compound; case; method; remark; defect transition level above the valence band of InP for charge +3 → +2, without lattice relaxation after the transition [eV]; relaxation energy after the vertical transition from charge +3 to +2 [eV]; defect transition level above the valence band of InP for charge +2 → +3, without lattice relaxation after the transition [eV]; relaxation energy after the vertical transition from charge +2 to +3 [eV]; configuration-coordinate difference ΔQ between the +3 and +2 charge states [amu^½ Å]
P vacancy near the Al2O3/In-terminated InP(001) interface; distance into InP from interface 1 of 2.0 Å, interface 1 being the upper (001) face of InP with cation termination, against Al2O3, neighbours 4 In; HSE06 hybrid DFT; "one site in one model; a metastable level; this method missed its lab check"; 1.23; 0.65; -0.09; 0.67; 8.7